Relaxed structures from a DFT study of F on N's site at the threading edge (a-type) dislocation in GaN (P63mc)

They can include metastable forms and reference structures, such as a clean host or a free molecule. Learned potentials proposed many of the starting structures, and made any amorphous part.

The defect in the dipole's cell (FGa340N339, charge -2), relaxed in r2SCAN:
680
Lattice="27.1075 0 -0.0001 1.6682 27.6389 -0.0003 0 0 10.3674" pbc="T T T"
Ga 19.443 0.128 0.001
Ga 16.072 0.291 0.007
Ga 26.22 0.36 0
Ga 12.668 0.52 0.005
Ga 2.526 0.554 0.002
Ga 5.921 0.706 0.004
Ga 9.28 0.697 0.004
Ga 17.825 2.916 0.002
Ga 21.127 2.866 0
Ga 24.445 2.928 -0.001
Ga 0.72 3.096 0.001
Ga 14.476 3.075 0.003
Ga 4.143 3.299 0.002
Ga 11.068 3.296 0.003
Ga 7.608 3.468 0.004
Ga 19.522 5.62 0
Ga 22.764 5.617 0
Ga 16.27 5.707 -0.001
Ga 18.038 8.43 0.001
Ga 21.157 8.376 0.001
Ga 24.285 8.408 0.001
Ga 27.392 8.527 0.003
Ga 14.955 8.563 0.002
Ga 3.321 8.734 0.003
Ga 11.942 8.769 0.001
Ga 19.638 11.19 -0.001
Ga 22.7 11.169 0
Ga 16.607 11.321 0
Ga 25.751 11.263 0.001
Ga 1.654 11.458 0.001
Ga 13.614 11.516 -0.001
Ga 3.067 14.45 0
Ga 12.21 14.497 0
Ga 6.102 14.611 0.001
Ga 9.173 14.625 0.001
Ga 4.558 17.334 0.002
Ga 7.639 17.4 0.003
Ga 10.72 17.364 0.002
Ga 2.953 20.052 0
Ga 6.069 20.148 0.003
Ga 12.317 20.1 0.001
Ga 9.199 20.164 0.003
Ga 20.614 22.133 0.015
Ga 4.397 22.848 -0.001
Ga 14.052 22.793 -0.001
Ga 7.62 22.91 0.002
Ga 10.837 22.892 0.002
Ga 22.761 24.954 0.002
Ga 19.337 25.105 0.014
Ga 15.913 25.392 0.001
Ga 2.598 25.461 -0.001
Ga 5.946 25.598 0.001
Ga 9.254 25.638 0.002
Ga 12.561 25.568 0.002
N 3.327 8.755 1.942
N 11.929 8.791 1.941
N 6.153 9.159 1.894
N 9.111 9.182 1.891
N 19.642 11.197 1.941
N 22.7 11.175 1.941
N 16.612 11.334 1.943
N 25.747 11.274 1.943
N 1.644 11.478 1.942
N 13.619 11.537 1.942
N 4.579 11.784 1.928
N 10.686 11.816 1.927
N 7.63 11.921 1.923
N 21.179 13.951 1.924
N 24.195 14.004 1.93
N 18.178 14.083 1.93
N 27.186 14.209 1.938
N 15.197 14.297 1.939
N 3.048 14.47 1.938
N 12.221 14.516 1.937
N 6.092 14.625 1.936
N 9.175 14.639 1.936
N 22.669 16.727 1.913
N 19.725 16.816 1.915
N 25.636 16.922 1.924
N 16.764 17.055 1.929
N 1.505 17.184 1.938
N 13.768 17.25 1.939
N 4.549 17.346 1.942
N 7.635 17.409 1.943
N 10.721 17.375 1.942
F 21.233 19.361 1.943
N 23.992 19.587 1.902
N 18.441 19.777 1.92
N 26.986 19.894 1.928
N 15.388 19.982 1.933
N 2.951 20.058 1.942
N 6.066 20.15 1.947
N 12.312 20.106 1.945
N 9.196 20.166 1.948
N 20.54 22.334 1.918
N 25.049 22.508 1.913
N 17.272 22.607 1.944
N 28.284 22.705 1.943
N 19.452 0.118 1.972
N 22.802 0.135 1.969
N 16.059 0.284 1.972
N 26.228 0.33 1.963
N 2.528 0.523 1.965
N 12.658 0.499 1.969
N 5.918 0.688 1.972
N 9.272 0.682 1.973
N 17.826 2.904 1.968
N 21.13 2.856 1.965
N 24.449 2.909 1.965
N 0.725 3.069 1.965
N 14.469 3.058 1.969
N 4.144 3.268 1.97
N 11.061 3.27 1.973
N 7.605 3.462 1.986
N 19.521 5.617 1.961
N 22.766 5.611 1.96
N 16.263 5.703 1.964
N 26.039 5.688 1.962
N 2.263 5.852 1.966
N 12.952 5.871 1.968
N 5.684 6.124 1.978
N 9.538 6.149 1.979
N 18.036 8.438 1.951
N 21.158 8.38 1.951
N 24.288 8.413 1.951
N 27.397 8.538 1.95
N 14.947 8.578 1.951
N 4.399 22.838 1.951
N 14.044 22.788 1.952
N 7.618 22.902 1.955
N 10.83 22.886 1.955
N 22.816 24.943 1.978
N 19.294 25.14 1.977
N 26.32 25.231 1.959
N 2.607 25.433 1.958
N 15.889 25.376 1.962
N 5.946 25.579 1.962
N 9.248 25.624 1.964
N 12.549 25.554 1.963
Ga 19.469 1.966 2.595
Ga 22.789 1.985 2.593
Ga 16.118 2.115 2.598
Ga 26.17 2.159 2.594
Ga 12.727 2.33 2.6
Ga 2.472 2.354 2.598
Ga 5.904 2.54 2.602
Ga 9.307 2.535 2.603
Ga 17.873 4.744 2.595
Ga 21.139 4.697 2.594
Ga 24.414 4.75 2.594
Ga 0.633 4.898 2.596
Ga 14.57 4.891 2.597
Ga 4.029 5.097 2.602
Ga 11.187 5.102 2.602
Ga 7.606 5.32 2.64
Ga 16.443 7.542 2.597
Ga 19.578 7.458 2.596
Ga 22.731 7.452 2.595
Ga 25.883 7.525 2.596
Ga 1.896 7.671 2.598
Ga 13.348 7.692 2.598
Ga 4.924 7.882 2.599
Ga 10.339 7.904 2.598
Ga 21.163 10.217 2.594
Ga 24.249 10.25 2.595
Ga 18.088 10.278 2.594
Ga 15.051 10.423 2.594
Ga 27.311 10.377 2.595
Ga 3.215 10.592 2.594
Ga 12.057 10.632 2.592
Ga 6.136 10.95 2.593
Ga 9.137 10.968 2.592
Ga 19.644 13.028 2.589
Ga 22.697 13.002 2.59
Ga 25.743 13.107 2.591
Ga 16.629 13.177 2.589
Ga 1.638 13.318 2.591
Ga 13.645 13.384 2.59
Ga 4.608 13.596 2.594
Ga 10.671 13.627 2.594
Ga 7.638 13.718 2.594
Ga 21.167 15.76 2.578
Ga 24.205 15.818 2.579
Ga 18.173 15.914 2.574
Ga 27.195 16.044 2.589
Ga 15.213 16.148 2.587
Ga 3.068 16.299 2.592
Ga 12.218 16.346 2.592
Ga 6.107 16.444 2.595
Ga 9.174 16.458 2.595
Ga 25.602 18.743 2.573
Ga 16.841 18.914 2.57
Ga 1.462 19.02 2.587
Ga 13.824 19.089 2.589
Ga 4.531 19.175 2.592
Ga 7.637 19.237 2.594
Ga 10.745 19.206 2.593
Ga 18.887 21.61 2.568
Ga 26.751 21.716 2.585
Ga 15.628 21.81 2.586
Ga 2.823 21.886 2.587
Ga 12.421 21.939 2.59
Ga 6.024 21.982 2.59
Ga 9.224 21.999 2.592
Ga 20.948 24.04 2.598
Ga 24.637 24.299 2.585
Ga 17.539 24.411 2.587
Ga 28.067 24.522 2.586
Ga 14.186 24.614 2.589
Ga 4.308 24.668 2.589
Ga 7.608 24.738 2.592
Ga 10.888 24.72 2.592
Ga 22.779 26.82 2.591
Ga 19.387 26.957 2.599
Ga 26.221 27.057 2.589
Ga 15.986 27.198 2.596
Ga 2.532 27.259 2.592
Ga 5.921 27.417 2.594
Ga 12.604 27.39 2.595
Ga 9.264 27.467 2.595
Ga 7.639 8.439 2.72
Ga 22.708 18.454 2.668
Ga 19.666 18.573 2.661
Ga 23.815 21.296 2.681
N 16.451 7.537 4.542
N 19.581 7.457 4.544
N 22.732 7.452 4.543
N 25.879 7.525 4.542
N 1.881 7.664 4.537
N 13.367 7.679 4.538
N 4.893 7.858 4.527
N 10.375 7.877 4.526
N 7.642 8.151 4.514
N 21.164 10.205 4.536
N 24.256 10.237 4.536
N 18.083 10.261 4.536
N 15.044 10.4 4.536
N 27.32 10.359 4.536
N 3.227 10.571 4.532
N 12.047 10.609 4.532
N 6.153 10.906 4.51
N 9.124 10.926 4.509
N 19.636 13.006 4.526
N 22.706 12.984 4.527
N 16.614 13.148 4.529
N 25.758 13.086 4.529
N 1.662 13.291 4.532
N 13.625 13.354 4.532
N 4.628 13.57 4.526
N 10.655 13.6 4.526
N 7.64 13.695 4.522
N 21.171 15.736 4.501
N 24.214 15.809 4.509
N 18.164 15.889 4.509
N 27.221 16.011 4.527
N 15.192 16.111 4.529
N 3.089 16.274 4.531
N 12.199 16.32 4.532
N 6.115 16.425 4.532
N 9.167 16.439 4.532
N 22.608 18.527 4.543
N 19.784 18.614 4.544
N 25.629 18.704 4.499
N 16.814 18.861 4.509
N 1.482 18.998 4.53
N 13.802 19.064 4.533
N 4.541 19.162 4.536
N 7.636 19.226 4.539
N 10.734 19.191 4.538
N 23.74 21.338 4.499
N 18.725 21.586 4.505
N 26.768 21.71 4.536
N 15.581 21.799 4.541
N 2.834 21.886 4.542
N 12.403 21.937 4.545
N 6.026 21.983 4.545
N 9.218 22 4.546
N 28.073 24.546 4.55
N 19.468 2 4.561
N 22.797 2.017 4.559
N 16.116 2.147 4.561
N 26.176 2.197 4.555
N 2.474 2.391 4.56
N 12.722 2.367 4.564
N 5.904 2.566 4.571
N 9.302 2.561 4.572
N 21.142 4.715 4.553
N 17.875 4.763 4.555
N 24.417 4.771 4.553
N 0.63 4.924 4.554
N 14.574 4.912 4.557
N 4.026 5.126 4.564
N 11.189 5.129 4.566
N 7.604 5.332 4.598
N 21.005 24.115 4.567
N 24.657 24.332 4.551
N 17.528 24.461 4.554
N 14.176 24.638 4.554
N 4.311 24.688 4.552
N 10.881 24.736 4.554
N 7.607 24.753 4.553
N 22.79 26.865 4.567
N 19.391 26.993 4.566
N 26.232 27.102 4.554
N 15.977 27.242 4.56
N 2.537 27.297 4.555
N 5.924 27.445 4.559
N 12.596 27.42 4.561
N 9.262 27.49 4.561
Ga 24.052 19.604 5.146
Ga 19.443 0.128 5.185
Ga 22.79 0.151 5.182
Ga 16.074 0.29 5.189
Ga 26.22 0.36 5.184
Ga 12.668 0.52 5.189
Ga 2.526 0.554 5.186
Ga 5.921 0.706 5.187
Ga 9.28 0.697 5.188
Ga 17.825 2.915 5.185
Ga 21.127 2.865 5.184
Ga 24.445 2.928 5.183
Ga 0.721 3.096 5.185
Ga 14.476 3.074 5.186
Ga 4.143 3.299 5.186
Ga 11.068 3.296 5.187
Ga 7.609 3.468 5.188
Ga 19.522 5.62 5.184
Ga 22.764 5.617 5.183
Ga 16.27 5.707 5.182
Ga 26.033 5.697 5.182
Ga 2.255 5.863 5.178
Ga 12.964 5.876 5.178
Ga 5.688 6.147 5.175
Ga 9.541 6.173 5.175
Ga 18.038 8.429 5.185
Ga 21.157 8.375 5.185
Ga 24.285 8.407 5.185
Ga 27.392 8.526 5.186
Ga 14.954 8.562 5.186
Ga 3.321 8.734 5.186
Ga 11.941 8.769 5.185
Ga 6.187 9.104 5.165
Ga 9.085 9.127 5.163
Ga 19.637 11.188 5.184
Ga 22.701 11.166 5.184
Ga 16.605 11.319 5.183
Ga 25.752 11.261 5.185
Ga 1.654 11.457 5.184
Ga 13.614 11.516 5.183
Ga 4.6 11.758 5.181
Ga 10.671 11.789 5.18
Ga 7.634 11.897 5.179
Ga 21.174 13.945 5.181
Ga 24.201 14 5.18
Ga 18.167 14.076 5.178
Ga 27.202 14.186 5.182
Ga 15.187 14.277 5.18
Ga 3.067 14.449 5.183
Ga 12.21 14.496 5.183
Ga 6.102 14.611 5.184
Ga 9.173 14.625 5.184
Ga 22.658 16.727 5.171
Ga 19.721 16.812 5.167
Ga 25.648 16.901 5.176
Ga 16.761 17.038 5.173
Ga 1.518 17.165 5.181
Ga 13.764 17.233 5.182
Ga 4.559 17.334 5.185
Ga 7.639 17.4 5.186
Ga 10.72 17.364 5.186
Ga 18.398 19.795 5.154
Ga 26.99 19.878 5.173
Ga 15.396 19.968 5.179
Ga 2.954 20.051 5.182
Ga 6.069 20.147 5.186
Ga 12.317 20.1 5.185
Ga 9.2 20.163 5.187
Ga 20.607 22.154 5.239
Ga 25.025 22.51 5.156
Ga 17.283 22.619 5.179
Ga 28.279 22.714 5.175
Ga 4.398 22.848 5.183
Ga 14.053 22.792 5.183
Ga 7.621 22.91 5.185
Ga 10.837 22.892 5.185
Ga 22.758 24.95 5.186
Ga 19.341 25.103 5.2
Ga 26.3 25.264 5.181
Ga 15.913 25.393 5.187
Ga 2.599 25.461 5.183
Ga 5.946 25.598 5.185
Ga 9.254 25.638 5.186
Ga 12.562 25.568 5.185
Ga 21.249 19.805 5.305
N 26.227 0.329 7.147
N 2.528 0.523 7.149
N 21.131 2.858 7.149
N 24.449 2.91 7.149
N 0.725 3.068 7.149
N 19.521 5.617 7.145
N 22.767 5.611 7.144
N 16.262 5.703 7.148
N 26.04 5.687 7.146
N 2.263 5.85 7.15
N 18.035 8.436 7.135
N 21.158 8.379 7.135
N 24.289 8.41 7.135
N 27.399 8.534 7.134
N 14.945 8.577 7.134
N 3.328 8.753 7.126
N 11.929 8.791 7.125
N 6.153 9.158 7.078
N 9.111 9.182 7.075
N 19.64 11.192 7.125
N 22.701 11.169 7.125
N 16.609 11.329 7.126
N 25.751 11.265 7.126
N 1.647 11.474 7.126
N 13.618 11.535 7.125
N 4.58 11.783 7.112
N 10.685 11.815 7.11
N 7.631 11.92 7.106
N 21.178 13.938 7.112
N 24.208 13.985 7.114
N 18.169 14.072 7.116
N 27.193 14.199 7.121
N 15.193 14.293 7.122
N 3.052 14.468 7.121
N 12.219 14.515 7.121
N 6.093 14.625 7.12
N 9.175 14.638 7.12
N 22.697 16.643 7.076
N 19.706 16.754 7.081
N 25.653 16.905 7.112
N 16.758 17.051 7.116
N 1.514 17.181 7.121
N 13.762 17.247 7.122
N 4.554 17.345 7.125
N 7.636 17.408 7.127
N 10.719 17.374 7.126
N 24.101 19.552 7.052
N 18.37 19.792 7.08
N 27.016 19.887 7.116
N 15.37 19.977 7.12
N 2.964 20.059 7.125
N 12.304 20.107 7.129
N 6.07 20.151 7.131
N 9.194 20.167 7.132
N 20.417 22.444 7.109
N 25.055 22.504 7.104
N 17.242 22.617 7.128
N 28.289 22.706 7.126
N 4.401 22.839 7.135
N 14.032 22.79 7.135
N 7.617 22.903 7.139
N 10.827 22.887 7.139
N 26.317 25.229 7.144
N 2.607 25.434 7.142
N 15.883 25.382 7.147
N 5.946 25.579 7.145
N 9.247 25.625 7.148
N 12.546 25.556 7.147
N 19.451 0.125 7.156
N 22.802 0.137 7.153
N 16.051 0.298 7.154
N 12.655 0.502 7.153
N 5.918 0.689 7.155
N 9.271 0.683 7.157
N 17.826 2.906 7.152
N 14.466 3.063 7.152
N 4.144 3.267 7.154
N 11.06 3.271 7.157
N 7.605 3.463 7.169
N 12.95 5.872 7.152
N 5.684 6.124 7.161
N 9.537 6.149 7.162
N 22.81 24.949 7.162
N 19.274 25.181 7.16
N 21.272 19.503 7.268
Ga 22.7 18.428 7.709
Ga 19.711 18.581 7.694
Ga 19.47 1.971 7.779
Ga 22.789 1.986 7.776
Ga 16.113 2.123 7.782
Ga 26.17 2.159 7.778
Ga 12.726 2.333 7.784
Ga 2.472 2.354 7.782
Ga 5.904 2.54 7.786
Ga 9.306 2.535 7.786
Ga 17.873 4.746 7.779
Ga 21.14 4.698 7.778
Ga 24.415 4.75 7.778
Ga 0.633 4.897 7.779
Ga 14.568 4.893 7.78
Ga 4.03 5.096 7.785
Ga 11.186 5.103 7.786
Ga 7.606 5.32 7.824
Ga 16.442 7.541 7.78
Ga 19.578 7.457 7.779
Ga 22.731 7.451 7.779
Ga 25.884 7.524 7.78
Ga 1.897 7.669 7.782
Ga 13.347 7.692 7.782
Ga 4.925 7.88 7.782
Ga 10.339 7.904 7.781
Ga 21.163 10.216 7.777
Ga 24.251 10.247 7.778
Ga 18.086 10.276 7.778
Ga 15.049 10.42 7.778
Ga 27.314 10.372 7.78
Ga 3.217 10.59 7.777
Ga 12.056 10.631 7.776
Ga 6.137 10.948 7.777
Ga 9.137 10.967 7.776
Ga 19.64 13.024 7.771
Ga 22.701 12.997 7.772
Ga 25.751 13.095 7.776
Ga 16.624 13.171 7.773
Ga 1.644 13.313 7.776
Ga 13.642 13.382 7.774
Ga 4.611 13.595 7.778
Ga 10.67 13.626 7.778
Ga 7.639 13.717 7.778
Ga 21.169 15.756 7.768
Ga 24.224 15.798 7.776
Ga 18.165 15.907 7.771
Ga 27.209 16.033 7.772
Ga 15.209 16.145 7.769
Ga 3.075 16.296 7.776
Ga 12.215 16.344 7.776
Ga 6.109 16.443 7.779
Ga 9.173 16.457 7.779
Ga 25.637 18.721 7.78
Ga 16.835 18.911 7.77
Ga 1.481 19.017 7.773
Ga 13.814 19.087 7.773
Ga 4.538 19.175 7.776
Ga 7.638 19.237 7.778
Ga 10.741 19.205 7.777
Ga 23.85 21.236 7.84
Ga 18.846 21.607 7.753
Ga 26.76 21.71 7.766
Ga 15.612 21.808 7.765
Ga 2.826 21.886 7.77
Ga 12.415 21.939 7.773
Ga 6.025 21.982 7.774
Ga 9.222 22 7.775
Ga 20.918 24.084 7.8
Ga 24.629 24.292 7.77
Ga 17.536 24.417 7.766
Ga 28.066 24.521 7.769
Ga 14.184 24.615 7.772
Ga 4.308 24.668 7.773
Ga 7.608 24.738 7.775
Ga 10.887 24.721 7.775
Ga 22.779 26.824 7.773
Ga 19.377 26.982 7.784
Ga 26.22 27.056 7.773
Ga 15.983 27.203 7.779
Ga 2.531 27.259 7.776
Ga 5.921 27.418 7.777
Ga 12.603 27.392 7.779
Ga 9.264 27.467 7.779
Ga 7.64 8.438 7.904
Ga 21.256 19.926 9.494
N 22.646 18.516 9.635
N 19.75 18.612 9.629
N 19.468 2.001 9.745
N 22.797 2.017 9.743
N 16.115 2.148 9.746
N 26.176 2.197 9.739
N 2.474 2.391 9.744
N 12.722 2.367 9.748
N 21.142 4.715 9.737
N 17.875 4.764 9.739
N 24.417 4.771 9.737
N 0.63 4.924 9.738
N 14.574 4.912 9.741
N 4.026 5.126 9.747
N 11.189 5.129 9.749
N 16.451 7.537 9.726
N 19.581 7.457 9.728
N 22.732 7.453 9.727
N 25.879 7.525 9.726
N 1.88 7.665 9.721
N 13.367 7.68 9.722
N 4.893 7.858 9.711
N 10.375 7.877 9.71
N 7.642 8.151 9.698
N 21.164 10.206 9.72
N 24.255 10.238 9.721
N 18.083 10.262 9.72
N 15.044 10.401 9.721
N 27.319 10.36 9.721
N 3.227 10.571 9.717
N 12.047 10.609 9.716
N 6.153 10.907 9.694
N 9.124 10.926 9.693
N 19.637 13.008 9.71
N 22.704 12.985 9.71
N 25.756 13.088 9.715
N 16.616 13.151 9.715
N 1.661 13.291 9.717
N 13.626 13.354 9.717
N 4.627 13.57 9.71
N 10.655 13.6 9.71
N 7.64 13.695 9.706
N 21.171 15.749 9.698
N 24.203 15.815 9.71
N 18.176 15.898 9.709
N 27.219 16.012 9.711
N 15.192 16.11 9.712
N 3.088 16.274 9.715
N 12.2 16.32 9.716
N 6.115 16.425 9.716
N 9.167 16.439 9.716
N 25.62 18.713 9.712
N 16.818 18.866 9.713
N 1.481 18.999 9.716
N 13.801 19.064 9.719
N 4.54 19.162 9.721
N 7.636 19.226 9.723
N 10.733 19.191 9.723
N 23.737 21.325 9.66
N 18.72 21.573 9.708
N 26.765 21.714 9.718
N 15.577 21.802 9.723
N 2.832 21.886 9.726
N 12.402 21.937 9.73
N 6.026 21.983 9.729
N 9.217 22 9.73
N 24.654 24.33 9.735
N 17.528 24.458 9.737
N 28.073 24.546 9.733
N 14.175 24.638 9.737
N 4.311 24.688 9.736
N 10.881 24.736 9.738
N 7.607 24.753 9.737
N 26.231 27.102 9.737
N 15.977 27.242 9.744
N 2.537 27.297 9.738
N 5.924 27.445 9.743
N 12.595 27.421 9.745
N 9.261 27.49 9.745
N 5.904 2.566 9.755
N 9.302 2.561 9.756
N 7.604 5.332 9.782
N 21.002 24.124 9.766
N 22.79 26.867 9.75
N 19.39 26.997 9.754
Ga 6.187 9.104 10.349
Ga 9.085 9.127 10.347
Ga 22.647 16.773 10.344
Ga 19.734 16.864 10.335
Ga 24.001 19.594 10.341
Ga 18.439 19.768 10.343
Ga 25.015 22.503 10.328
Ga 22.791 0.152 10.366
Ga 26.033 5.698 10.365
Ga 2.255 5.863 10.362
Ga 12.964 5.876 10.363
Ga 5.688 6.147 10.359
Ga 9.541 6.173 10.359
Ga 4.6 11.758 10.365
Ga 10.671 11.789 10.364
Ga 7.634 11.897 10.363
Ga 21.174 13.954 10.358
Ga 24.196 14.004 10.362
Ga 18.172 14.082 10.358
Ga 27.2 14.187 10.366
Ga 15.188 14.278 10.363
Ga 25.645 16.904 10.356
Ga 16.762 17.04 10.353
Ga 1.516 17.166 10.364
Ga 13.766 17.233 10.365
Ga 26.986 19.884 10.352
Ga 15.398 19.971 10.358
Ga 17.279 22.615 10.362
Ga 28.277 22.714 10.358
Ga 26.298 25.262 10.363
